DFT results

| Crystal | Symmetry | System | Theory | Remark | γ_surf [J m⁻²] |
|---|---|---|---|---|---|
| La2Os | Pnma | (011) surface | r2SCAN | - | 0.81 |
| (12-1)-oriented Cs₂TiW₂TeO₁₂ surface | C2/m, no. 12 | - | r2SCAN | - | 0.77 |
| (100)-oriented titanium diantimonide surface | Pnma, no. 62 | - | r2SCAN+rVV10 | - | 0.92 |
| FeSi | Pm-3m | (211) surface, no spin | r2SCAN | - | 2.32 |
| (10-10)-oriented Ba₃AuI₅ surface | P-6m2, no. 187 | another cut | r2SCAN+rVV10 | - | 0.35 |
| (11-20)-oriented CuZnTeI surface | R3m, no. 160 | - | r2SCAN+rVV10 | - | 0.36 |
| Mg2InIrTeO8 | C2 | (111) surface | r2SCAN | may be polar | 1.03 |
| (10-12)-oriented Ti₅Si₃C surface | P6₃/mcm, no. 193 | - | r2SCAN | - | 2.21 |
| (111)-oriented La₂₇As₂₆I surface | Pm-3m, no. 221 | - | r2SCAN+rVV10 | perhaps lowered by a distortion | 0.84 |
| (01-12)-oriented VMnCo₃Si surface | R3m, no. 160 | - | r2SCAN | - | 2.35 |
| Hg3Al2C | P63/mmc | (10-11) surface | r2SCAN | - | 0.65 |
| (211)-oriented Ba₂YInO₅ surface | Ima2, no. 46 | - | r2SCAN | - | 1.00 |
| (110)-oriented Cs₂K₂PdTe₂Cl₂ surface | Pbam, no. 55 | - | r2SCAN+rVV10 | - | 0.32 |
| (111)-oriented pyrochlore Pt₂In₂O₇ surface | - | - | r2SCAN+U | may be polar | 1.77 |
| RhCuAl2 | Cmme | (112) surface | r2SCAN | - | 1.93 |
| Zr2Sn | Pnma | (210) surface | r2SCAN | - | 1.31 |
| Na12Nb4O15(O2) | P1 | (001) surface | r2SCAN | - | 0.73 |
| (10-12)-oriented Nb₅Ge₃C surface | P6₃/mcm, no. 193 | - | r2SCAN+rVV10 | - | 2.48 |
| Pb8Ti15TcO39N | Cm | (100) surface | r2SCAN | may be polar | 0.54 |
| (10-11)-oriented InSb₂Se₃S₃ surface | P-31m, no. 162 | - | r2SCAN+rVV10 | - | 0.28 |
| Ca3YSc8O16 | Pm | (100) surface | r2SCAN | - | 1.22 |
| (010)-oriented Cs₅RbPtTe₂ surface | Pm, no. 6 | - | r2SCAN+rVV10 | - | 0.29 |
| (10-10)-oriented AgPb₄V₃O₁₂ surface | P-3, no. 147 | - | r2SCAN | may be polar | 0.52 |
| (010)-oriented LaPr₂AlN₄ surface | Ima2, no. 46 | - | r2SCAN+rVV10 | - | 1.13 |